Crystal  Case  Functional  Remark  Vacuum-level shift upon adsorption (vs. the adsorbate-free surface) [eV]
non-crystalline SiO2 carrying 4.1 OH per nm² of surface  adsorbed product of the step O-H* + O-Hf(OMe)3* → (O)2Hf(OMe)2* + MeOH (earlier: Hf(OMe)4 monomer binds at O-H and loses OMe as MeOH), adsorbed at a surface density of 0.69 × 10¹⁴ per cm²  r2SCAN on r2SCAN+rVV10 geometries  one small patch, and a learned potential made the glass; the surface is metastable, as it has a lower form; the product may have lower forms  -0.49